Within r2SCAN+rVV10, a surface Ti atom (bonded to 5 Si, and to Cl of the adsorbate; 0.1 Å above the adsorbate-free surface's top heavy atom) beside adsorbed atomic Cl on clean C54 TiSi₂(001) surface (adsorbate coverage of 0.64 per nm²) (remark: the thin slab distorts; the surface is metastable, as it has a lower form; includes a rearrangement of the slab; a bond of the surface opens) is found to have a shortest Ti–Si bond length of 2.58 Å, a largest bonded Ti–Si distance of 2.78 Å and a r(Ti_surf–Cl_ads) of 2.47 Å.